DFT results

InZn5Mg6 (Imm2) was studied in PET-MAD-S 1.6 (machine-learned potential) (remark: doubtful: the cell and its end members may not have kept one structure), where its energy of mixing from MgIn and MgZn in the P-6m2 structure equals -15.28 meV/atom.